compound, system, theory, remark, IR band intensity per simulation cell (electric field along the surface normal) [km/mol]
OH-terminated α-cristobalite SiO2(101) with 4.9 single Si-OH groups per nm², "band of the umbrella of CH3 bonded to Si (3 modes per cell) at the reacting site before the step O-SiMe3* + SiCl4 → O-SiCl3* + SiMe3Cl (earlier: SiMe3(NMe2) binds at O-H and loses NMe2 as HNMe2), cell covering 1.6 square nanometres", rev-vdW-DF2, not checked against measurements, 17